Computed values

SevenNet-l3i5 (machine-learned potential) run on Au₂InSb (P4/mmm) finished: average volume per atom = 24.0 Å^3/atom
r²SCAN run on ScGdP₂ (R3̄m) finished: ΔEf = -1.72 eV per atom
SevenNet-0 (machine-learned potential) run on NbLaS₄ (I4₁/a) finished: ΔEf = -1.37 eV per atom
MS0 run on MoTi₂ (C2/m) finished: average DOS within approximately ±0.2 eV of the Fermi level = 1.069 states/eV per atom
r2SCAN+SOC run on Ti5Cd3 (Cmmm) finished: average DOS within approximately ±0.2 eV of the Fermi level = 1.081 states/eV per atom
r2SCAN+D3(BJ) run on Sn₃SSe₃Te₂ (P3m1), P3m1 ordering, 0% unlike pairs finished: ΔEf = -0.32 eV per atom
r2SCAN+D3(BJ) run on bismuth tantalate (BiTaO₄) (C2/m) finished: ΔEf = -2.10 eV per atom
HSE06 run on ZnBe₄Se₅ (I4̄m2) finished: computed min. direct gap = 3.489 eV, hole eff. mass (directional harmonic avg.) = 0.397 mₑ
HSE12s run on CsCl-type LaSb (Pm-3m) finished: computed bandgap = 0.00 eV; vs lab value: LaSb (NaCl type, Fm-3m): band gap = 0 eV (a metal, no gap)
SevenNet-0 (machine-learned potential) run on Ba2CoB2O6 (R-3m), +1.2% biaxial strain in the (0001) plane finished: average volume per atom = 13.2 Å^3/atom
PBEsol run on In₄Ag₄Se₅S₃ (P1), biaxially strained by -2% in the (001) plane finished: E(ε) − E(0) = 4.411 meV atom⁻¹, mean biaxial stress (tension positive) = -1.275 GPa
PBEsol run on BiHfCa₂O₆ (P2₁/c) finished: average volume per atom = 13.5 Å^3/atom
HSE06 run on TaY₂N₃O (Immm) finished: average volume per atom = 13.5 Å^3/atom
PBEsol run on K₂TeI₂Br₂ (Pmmn) finished: average volume per atom = 39.0 Å^3/atom
PET-OMat-S (machine-learned potential) run on PuF3 (P63/mmc), +2.4% uniaxial strain along [11-20], other dimensions held finished: E(ε) − E(0) = 3.200 meV atom⁻¹, uniaxial stress (tension positive) = 3.076 GPa
PET-OMat-S (machine-learned potential) run on PbAlBa₆Sb (P6̄) (remark: without LO-TO splitting) finished: maximum zone-center phonon frequency (no LO-TO splitting) = 166 cm-1
r²SCAN run on Sn₃Au₄La (P4/mmm) finished: density ρ = 11.19 g/cm3, mean nearest-neighbour distance = 2.821 angstrom, a-axis lattice constant = 4.810 angstrom, cell parameter along the c axis = 8.231 angstrom, mean first-shell distance at the Sn site = 2.769 angstrom
rev-vdW-DF2 run on NbHf₂S₃Te₃ (P3m1), biaxially strained by -1% in the (0001) plane finished: average volume per atom = 24.1 Å^3/atom
PBEsol run on Sc2In3YN6 (P3m1) finished: ΔEf = -0.92 eV per atom
r²SCAN run on RhZr₃Hf₃Sb₂ (P6̄2m) finished: ΔEf = -0.73 eV per atom
optB88-vdW run on rock-salt titanium monocarbide, uniaxial strain ∥ [110]: -0.5% finished: average DOS within approximately ±0.2 eV of the Fermi level = 0.146 states/eV per atom
vdW-DF run on GaAl₂Zn₃Ir₆ (Cmmm) finished: average DOS within approximately ±0.4 eV of the Fermi level = 0.274 states/eV per atom
PET-OMat-S (machine-learned potential) run on A15 SnTa₃, uniaxial strain ∥ [111]: +1% finished: E(ε) − E(0) = 0.458 meV atom⁻¹, uniaxial stress (tension positive) = 0.805 GPa
PET-MAD-S 1.6 (machine-learned potential) run on AgIn6Sn (P4/mmm) (remark: doubtful: it relaxed to a cell whose proportions differ from the given one's by over 8%) finished: lowest zone-centre optic mode frequency (negative when imaginary) = -26.57 cm-1
HSE06 run on Mn2IrRu2PtAl2 (P-4m2), on the lattice of Mn2IrCo2PtAl2 finished: computed bandgap = 0.00 eV
LDA run on Ga2O3 (Pbcn) finished: computed bandgap = 2.49 eV; vs lab value: Ga2O3 (C2/m): band gap = 4.8 eV
PBEsol run on Fe2PdNi5 (Pmmm) finished: total magnetic moment per atom = 1.17 Bohr magnetons per atom
LDA run on AlPtFe₂C (P4/mmm) (remark: doubtful) finished: modulus of rigidity (Hill average) = 86.99 GPa, Young's modulus E in the Hill approximation = 233.3 GPa, elastic tensor component C11 = 438.3 GPa, elastic tensor component C12 = 206.7 GPa, elastic tensor component C13 = 127.4 GPa, elastic tensor component C33 = 415.2 GPa
PBEsol run on MnFe₅GeGa (Amm2), uniaxial strain ∥ [010]: +0.5% finished: a-axis lattice constant = 4.091 angstrom, b = 5.105 angstrom, cell parameter along the c axis = 8.774 angstrom, density ρ = 8.636 g/cm3, mean nearest-neighbour distance = 2.460 angstrom, shortest bond length from Fe to its first coordination sphere = 2.429 angstrom
r²SCAN run on Hf3Ir2PdGaAl2 (Amm2) finished: ΔEf = -0.96 eV per atom
r2SCAN+D4 run on C₁₄H₈S₆ (P2₁/c) finished: average electron effective mass = 2.47 mₑ
HSE06 run on InC₄O₂F₂ (P1̄) finished: computed bandgap = 2.09 eV